First-principles data

Task: estimate the r²SCAN result for Hg2Mg3S4Se in R3m (remark: doubtful: it includes the strain energy of another functional's geometry).
Answer: E_form -1.05 eV/atom